DFT results

Formula & Case & Theory & Remark & Result \\
\hline
CHCHCCHCH* dissociation into CHCHCCHC* and H* on the Si-terminated C49-TiSi2(021) surface (a < c < b) & - & r²SCAN+rVV10//rev-vdW-DF2 & not checked against measurements & ΔE_rxn (species adsorbed separately) 0.28 eV \\
Ga-Zn-O in the amorphous phase (Ga:Zn at. ratio 5:1) & Ga atom (neighbours O at 1.83, 1.84, 1.86 and 1.87 Å; H at 2.14 Å; nearest metal Ga at 3.20 Å; 2.14 Å from the defect) at interstitial H (charge 0; as H on metal; nearest metals Ga at 2.0 Å, Ga at 2.1 Å, Ga at 2.3 Å, Ga at 2.5 Å and Ga at 3.0 Å) & LAK on r²SCAN geometries & a learned potential made the glass; this form is never the stable one in HSE06 & s-like net spin within the atom's PAW radius -0.005 electrons; α minus β p-electron population in the atom's PAW sphere -0.007 electrons; l = 2 spin population in the atom's PAW augmentation sphere 0.003 electrons \\